compound	space group	theory	calculated bandgap [eV]
Be4SeS3	P-43m	evGW0	4.49
Cu₁₆ZnGa₆TiB₈S₃₂	P4̄	r2SCANh	1.16